Simulation summary

SevenNet-0 (machine-learned potential) run on Li4Sr3Sn2N6 (C2/m) finished: average volume per atom = 15 Å³ per atom
DFT-PBEsol run on Ag3VS3Se (R3m) finished: average volume per atom = 26 Å³ per atom
DFT-r2SCAN run on Pd2PtSn (P4/mmm), -3% biaxial strain in the (001) plane finished: average volume per atom = 16 Å³ per atom
HSE06+D3(BJ) run on N (C2/c), at 4 GPa finished: average volume per atom = 15 Å³ per atom
r2SCAN+D4 run on CuC2N2S2 (P-1) (remark: not the ground state; doubtful: it includes the strain energy of another functional's geometry) finished: E_form = 0.2 eV/atom
DFT-HSE06 run on Mg2SiSe4 (I-42m) finished: average volume per atom = 27 Å³ per atom
PET-OMAD-S+D3(BJ) (machine-learned potential) run on Zr2HfS2Se4 (P3m1), +1.5% biaxial strain parallel to (0001) finished: E_strain = 4.030 meV atom⁻¹, average in-plane stress (σ_xx + σ_yy)/2 (tensile > 0) = 1.919 GPa
DFT-PBEsol run on B2 AlNi (Pm-3m), ε_[110] = +1%, uniaxial finished: lowest Γ-point phonon frequency excluding acoustic modes (imaginary reported as negative) = 293.7 cm⁻¹
SevenNet-l3i5+D3(BJ) (machine-learned potential) run on LiSb3O4I2 (Amm2) finished: average volume per atom = 19 Å³ per atom
DD-RSH-CAM run on AlRhBr6 (C2) finished: calculated E_gap = 4.2 eV
AK13 run on CuSbS4 (C2/c) (remark: doubtful) finished: average electron effective mass = 1.27 m_0
DFT (LDA) run on ordered Mg0.2Cd0.8Se (R3m) (remark: doubtful: it includes the strain energy of another functional's geometry) finished: E_form = -0.7 eV/atom
DFT-HSE06 run on Mg3PtAu2 (P4/mmm) finished: near-Fermi-level density of states (DOS, window half-width ≈ 0.2 eV) = 0.258 states/eV per atom
r2SCAN+D3(BJ) run on Ba3SiSe5 (I4/mcm) (remark: without LO-TO splitting) finished: top zone-centre optical mode = 444 cm⁻¹
DFT-PBEsol run on HgAg2GeTeSSe2 (P1) finished: E_form = -0.2 eV/atom
GLLB-SC run on CdPbSe2 (R-3m) finished: average electron effective mass = 0.21 m_0
Stillinger-Weber (force field) run on ordered ZnS0.5Se0.5 (P3m1), ε_[0001] = +0.75%, uniaxial finished: average volume per atom = 21 Å³ per atom
AM05 run on Nb2WSi2 (P4/mbm) finished: near-Fermi-level density of states (DOS, window half-width ≈ 0.2 eV) = 0.560 states/eV per atom
HSE12s run on InRu3Sc2 (Cmmm) finished: calculated E_gap = 0.0 eV
AK13 run on Al7P5As2 (R3m) finished: average electron effective mass = 0.43 m_0
DD-RSH-CAM+SOC run on SrI2 (P-62m), fixed BaI2 cell finished: calculated E_gap = 4.5 eV
DFT-PBEsol run on V2CPb (P63/mmc), on the lattice of V2CSn finished: lowest Γ-point phonon frequency excluding acoustic modes (imaginary reported as negative) = 54.81 cm⁻¹
DFT-r2SCAN run on Co2Ir3 (I4/mmm) finished: near-Fermi-level density of states (DOS, window half-width ≈ 0.4 eV) = 1.125 states/eV per atom, spin polarisation in the vicinity of the Fermi level = -14.17 %, largest atomic spin magnetic moment = 1.921 μB
PET-MAD-S 1.6 (machine-learned potential) run on PbCdSn2Te2Se2 (Pmmm) finished: average volume per atom = 29 Å³ per atom